Compound & Symmetry & Theory & Formation enthalpy [eV atom⁻¹] \\
\hline
AuGa$_{2}$AlAs$_{4}$ & I$\bar{4}$2m & DFT-HSE06 & -0.2 \\